{"formula": "Pd₂Pt₃Sn₂", "sg": "C2/m, No. 12", "case": "119Sn Mössbauer parameters", "xc": "r2SCAN meta-GGA", "isomeric shift of Sn referred to CaSnO₃ or SnO₂ [mm/s]": 1.45, "quadrupolar splitting for Sn [mm/s]": 0.60, "principal EFG component Vzz at the Sn site [×10²¹ V/m²]": -7.23, "Sn quadrupolar asymmetry parameter ηQ": 0.14}
{"formula": "Sr4Hf3SnO12", "sg": "P-1", "case": "119Sn Mössbauer spectrum", "xc": "r2SCAN meta-GGA", "isomeric shift of Sn referred to CaSnO₃ or SnO₂ [mm/s]": 0.04, "quadrupolar splitting for Sn [mm/s]": -0.07, "principal EFG component Vzz at the Sn site [×10²¹ V/m²]": 0.83, "Sn quadrupolar asymmetry parameter ηQ": 0.54}
{"formula": "Hf₃Nb₃Sn₂", "sg": "R32, No. 155", "case": "119Sn Mössbauer parameters", "xc": "r2SCAN meta-GGA", "isomeric shift of Sn referred to CaSnO₃ or SnO₂ [mm/s]": 1.40, "quadrupolar splitting for Sn [mm/s]": -0.02, "principal EFG component Vzz at the Sn site [×10²¹ V/m²]": 0.27, "Sn quadrupolar asymmetry parameter ηQ": 0.00}
{"formula": "NaSn", "sg": "I41/acd", "case": "119Sn Mössbauer spectrum", "xc": "r2SCAN meta-GGA", "isomeric shift of Sn referred to CaSnO₃ or SnO₂ [mm/s]": 2.42, "quadrupolar splitting for Sn [mm/s]": 0.60, "principal EFG component Vzz at the Sn site [×10²¹ V/m²]": -6.76, "Sn quadrupolar asymmetry parameter ηQ": 0.63}
{"formula": "Ti4SnC2Bi", "sg": "P-6m2", "case": "119Sn Mössbauer spectrum", "xc": "r2SCAN meta-GGA", "isomeric shift of Sn referred to CaSnO₃ or SnO₂ [mm/s]": 2.08, "quadrupolar splitting for Sn [mm/s]": 2.53, "principal EFG component Vzz at the Sn site [×10²¹ V/m²]": -30.5, "Sn quadrupolar asymmetry parameter ηQ": 0.00}
{"formula": "Nb₂Ru₃Sn", "sg": "Cmmm, No. 65", "case": "119Sn Mössbauer parameters", "xc": "r2SCAN meta-GGA", "isomeric shift of Sn referred to CaSnO₃ or SnO₂ [mm/s]": 1.33, "quadrupolar splitting for Sn [mm/s]": -0.61, "principal EFG component Vzz at the Sn site [×10²¹ V/m²]": 7.00, "Sn quadrupolar asymmetry parameter ηQ": 0.51}
{"formula": "Eu2SnBr6", "sg": "R-3m", "case": "119Sn Mössbauer spectrum", "xc": "r²SCAN+rVV10", "isomeric shift of Sn referred to CaSnO₃ or SnO₂ [mm/s]": 4.26, "quadrupolar splitting for Sn [mm/s]": -0.16, "principal EFG component Vzz at the Sn site [×10²¹ V/m²]": 1.89, "Sn quadrupolar asymmetry parameter ηQ": 0.00}
{"formula": "CaCu₆Sn₂", "sg": "P4/mmm, No. 123", "case": "119Sn Mössbauer parameters", "xc": "r2SCAN meta-GGA", "isomeric shift of Sn referred to CaSnO₃ or SnO₂ [mm/s]": 1.78, "quadrupolar splitting for Sn [mm/s]": -0.81, "principal EFG component Vzz at the Sn site [×10²¹ V/m²]": 9.75, "Sn quadrupolar asymmetry parameter ηQ": 0.00}